DFT results

B2 TiRu in Pm-3m, dilute Pd solute
functional: r2SCAN
E<sub>sol</sub>(Pd_Ru): -0.63 eV
solution energy of Pd on the Ru site at saturation: 0.40 eV
misfit volume of substitutional palladium on the ruthenium sublattice: 1.8 Å3
binding energy E<sub>bind</sub> of the Pd–vacancy pair (Pd on the Ru sublattice): 0.22 eV